Simulation summary

sodium indium tungsten oxide (NaInW2O8) (P2/c) was studied in r²SCAN+rVV10, without spin-orbit coupling, over all directions, where its average electron effective mass equals 6.01 m0.
magnesium tungsten nitride (Mg3WN4) (Pmn2_1) was studied in HSE06 with spin-orbit coupling where it matters, over all directions, where its average electron effective mass equals 1.76 m0.
Within HSE06 with spin-orbit coupling where it matters, over all directions, cubic PbTiO3 is found to have an average electron effective mass of 0.74 m0.
Within r²SCAN+rVV10, without spin-orbit coupling, over all directions, silver cadmium aluminum telluride (AgCd2AlTe4) (I-42m) is found to have an average electron effective mass of 0.13 m0.
Within HSE06 with spin-orbit coupling where it matters, over all directions, tetrarooseveltite (BiAsO4) is found to have an average electron effective mass of 0.70 m0.
B2 Ba1 O6 Sn1 (R-3) was studied in r²SCAN, without spin-orbit coupling, over all directions, where its average electron effective mass equals 0.69 m0.
Within HSE06 with spin-orbit coupling where it matters, over all directions, Ge1 Hg2 O4 (Pnma) is found to have an average electron effective mass of 0.23 m0.
Within DFT-r2SCAN, barium tungsten oxide (Ba2WO5) (Pnma) is found to have an average electron effective mass of 1.58 m0.